ScGaAlN3 in I4mm, No. 107, -3% biaxial strain in the (001) plane
functional: DFT (PBEsol)
strain normal to the (001) plane: 3.031 %

rutile-type MnF2, +2.4% biaxial strain in the (001) plane
functional: DFT (PBEsol)
remark: not the ground state
strain normal to the (001) plane: -2.194 %

CdZnS2 in P-4m2, No. 115, -1.5% biaxial strain in the (001) plane
functional: DFT (PBE)
strain normal to the (001) plane: 1.882 %

Ga4NPAs2 in I-4, No. 82, -1% biaxial strain in the (001) plane
functional: DFT (PBEsol)
strain normal to the (001) plane: 0.981 %

Mn6PtNiN2 in P4/mmm, -2.4% biaxial strain in the (001) plane
functional: DFT-LDA
strain normal to the (001) plane: 1.254 %

Re2MoO9 in P4/mmm, No. 123, -1.2% biaxial strain in the (001) plane
functional: DFT (PBE)
strain normal to the (001) plane: 0.203 %

ZrCuSi2 in P4/nmm, No. 129, -2% biaxial strain in the (001) plane
functional: DFT (PBE)
strain normal to the (001) plane: 2.126 %

Ba2SeS in P4/mmm, No. 123, +2.4% biaxial strain in the (001) plane
functional: DFT (PBEsol)
strain normal to the (001) plane: -0.695 %